First-principles data

[r²SCAN] amorphous In-Zn oxide (In:Zn = 1:2), O atom (bonded to 3 In and 1 Zn; 2.97 Å from the defect) at interstitial H (charge -1; as a hydroxyl; nearest metals Zn at 2.2 Å, Zn at 2.4 Å, Zn at 2.5 Å, In at 2.7 Å and In at 2.7 Å) (remark: such values missed their lab check; a learned potential made the glass; metals trap two of the electrons, and in HSE06 such forms are almost never as stable as charge +1; includes a lasting rearrangement of the glass): nuclear quadrupole coupling constant C_Q of ¹⁷O = -1.60 MHz, quadrupolar asymmetry = 0.46
[RPBE//r2SCAN+rVV10] hydroxylated monoclinic ZrO2(-111), with 2.3 terminal OH, 2.3 bridging OH and 2.3 H2O per nm², reaction O-H* + Sn(NMe2)4 → O-Sn(NMe2)3* + HNMe2 (first ligand exchange), 1.33 nm² cell (remark: not checked against measurements): E_ads before reaction (negative = bound) = 0.87 eV, E(separated products) − E(separated reactants) = 0.68 eV, overall reaction energy at the best site found, separated reactants to separated products = 0.50 eV, pre-desorption reaction energy, from separated reactants to adsorbed products = 0.82 eV, desorption energy of the gaseous product = -0.14 eV
[r2SCAN + transition-state theory] interstitial H in amorphous In-Ga-Zn oxide (In:Ga:Zn = 1:3:6), 154-atom sample no. 4 (remark: a learned potential made the glass; not checked against measurements): DH/DD at 100 °C = 1.8, DH/DD at 200 °C = 1.6
[harmonic transition-state theory on rev-vdW-DF2] H transfer from CH3OH* to hfac* to form Hhfac* and CH3O* on the Ir(100) surface, Hhfac: hexafluoroacetylacetone (enol), hfac: hexafluoroacetylacetonate (remark: this method missed its lab check on barriers): 200 °C forward rate constant per site at unit coverages, log10(k/s⁻¹) = 8.9, 300 °C forward rate constant per site at unit coverages, log10(k/s⁻¹) = 9.3, 400 °C forward rate constant per site at unit coverages, log10(k/s⁻¹) = 9.6, base-10 logarithm of the per-site reverse rate constant in s⁻¹ at 300 °C and unit coverages = 7.6
[RPBE on rescaled r2SCAN geometries] NiSi [Pnma], interstitial oxygen (O_i), 1 bar O2 atmosphere, in the absence of compound formation (remark: not checked against measurements): common logarithm of the equilibrium O-to-host atom ratio in solid solution at 100 °C = -10.0, common logarithm of the equilibrium O-to-host atom ratio in solid solution at 400 °C = -7.6, common logarithm of the equilibrium O-to-host atom ratio in solid solution at 800 °C = -6.4
[RPBE + harmonic transition-state theory on rescaled rev-vdW-DF2 geometries and vibrations] N diffusion in Rh toward the stepped (211) surface, N areal density 1.4 nm⁻², from the energetically preferred site 2.15–4.3 Å below the surface to that in the top 2.15 Å (remark: the same calculation in rev-vdW-DF2 missed its lab check): lg(k/s⁻¹) at 200 °C = 1.4, lg(k/s⁻¹) at 300 °C = 3.4, lg(k/s⁻¹) at 400 °C = 4.8
[ωB97M-V/SMD//B3LYP-D4] intermediate 2 of the aqueous SiF3-N(SiH3)2 + OH⁻ reaction (silicon nitride cluster model, Si–N cleavage), 4 further explicit waters, etchant at 1 mol/L, associative path; at this point: adduct: Wiberg bond index of the Si–N bond to the leaving group = 0.70, net atomic charge of the silicon centre from intrinsic atomic orbitals = 1.94 e, leaving N atom charge (IAO) = -1.33 e, Wiberg bond order of the new Si–O bond = 0.71
[r²SCAN] Ti2CN [I4_1/amd], lanthanum diffusion via vacancies, atomically ordered alloy, impurity substituting for titanium and paired with a vacant titanium site (remark: not checked against measurements; activation energies built on it missed their lab check): in-plane migration barrier, (001) plane = 4.37 eV, upper bound on the barrier to 3D long-range migration, Em = 4.53 eV, E_saddle,max (solute hops) − E_min (solute–vacancy pair) = 2.40 eV
[GGA-PBEsol] face-centered cubic Au, diffusion of the Ga_Au-Va_Au complex, path: the lowest for long-range travel (remark: a rival form or path lies close; this method missed its lab check): lowest principal value of the elastic dipole difference, saddle point minus orientation-averaged ground state (positive = expansive) = 0.5 eV, intermediate principal component of the activation elastic dipole, saddle point minus orientation-averaged ground state (positive if it expands the crystal) = 1.0 eV, largest eigenvalue of ΔPij = Pij(saddle) − ⟨Pij(ground state)⟩ averaged over orientations (positive for lattice expansion) = 5.5 eV
[r2SCAN on HSE06 geometries] cassiterite (SnO2), copper-for-tin substitution (Cu_Sn), charge 0, spin 3/2, about C2v symmetry, nucleus: Sn with 6 O at 2.05 to 2.08 Å, 3.69 Å from the atom with the most spin, mean of 4 alike (remark: the ground state is unsure; the isotropic part lacks core polarization): Fermi contact term of the ¹¹⁹Sn hyperfine interaction = 17.5 MHz, anisotropic ¹¹⁹Sn hyperfine coupling constant b (A∥ = a + 2b) = -1.48 MHz
[DD-r2SCAN] ordered Hf0.5Zr0.5O2 [Pc], aluminum-for-hafnium substitution (Al_Hf), net magnetization 1 μB (q = 0), 0 μB (q = -1) (remark: the same atoms are lower as another defect; the carrier changes its orbital on the way; such barriers missed their lab check, and real ones can be far lower): ΔEb for electron capture, q = 0 (classical, from potential energy curves along the configuration coordinate) = 2.09 eV, activation barrier for capture of an electron at charge 0, Marcus model = 1.99 eV
[r²SCAN] a-InGaZnO (In:Ga:Zn = 3:2:1), O atom (bonded to 1 In and 2 Ga; 3.16 Å from the defect) at an O vacancy holding one H (charge +1; as H on metal; the missing O was bonded to 1 In, 1 Ga and 1 Zn; nearest metals Ga at 1.8 Å, Zn at 1.9 Å, In at 2.3 Å, Ga at 3.2 Å and Ga at 3.5 Å) (remark: not checked against measurements; a learned potential made the glass; without the cell's charged background, about 0.2 eV higher per unit of positive charge; with the core hole its sign may differ): O 1s binding energy shift in the initial-state approximation, relative to the O mean in the pristine film = 0.51 eV, initial-state O 1s core-level binding energy shift relative to the same atom in the defect-free structure = 0.00 eV